hexagonal YHf3N4 (No. 194)
functional: PET-OMAD-S (machine-learned potential)
lowest optical phonon at the zone centre (negative if imaginary): 50.13 cm⁻¹

K2AlH5 (P4/mmm)
functional: PBEsol
lowest optical phonon at the zone centre (negative if imaginary): 102.7 cm⁻¹

SnTiH6 (Fm-3m)
functional: LDA
lowest optical phonon at the zone centre (negative if imaginary): -358.5 cm⁻¹

monoclinic Cu2ZnIn2Se5 (No. 8)
functional: MACE-MPA-0+D3(BJ) (machine-learned potential)
lowest optical phonon at the zone centre (negative if imaginary): 36.63 cm⁻¹